Simulation summary

NiPtS2 (Pmna) was studied in r²SCAN, where its formation energy equals -0.48 eV/atom.
rhombohedral Li4Ga2Al (R-3m) was studied in r²SCAN, where its formation energy equals -0.25 eV/atom.
Within r²SCAN+rVV10, monoclinic MgAl3NOF12 (Cm) is found to have a formation energy of -3.33 eV/atom.
orthorhombic SrMn2O3 (Immm) was studied in r²SCAN+U, where its formation energy equals -2.33 eV/atom.
cubic Ga4As3P (P-43m) was studied in r²SCAN, where its formation energy equals -0.47 eV/atom.
monoclinic BiSn4PTe4 (Cm) was studied in r²SCAN, where its formation energy equals -0.18 eV/atom.
Within r²SCAN, monoclinic Zn3TiVN5 (P2_1) is found to have a formation energy of -0.78 eV/atom.
V2Mn5Co2Ga3 (I-4m2) was studied in r²SCAN, where its formation energy equals -0.24 eV/atom.